First-principles data

Within PW91, In3P2As (#44) is found to have a calculated band gap of 0.21 eV.
The (010) surface of InGaAlP3 (Cm) (7.9 Å film) was studied in GGA-PBEsol, where its calculated band gap equals 1.28 eV.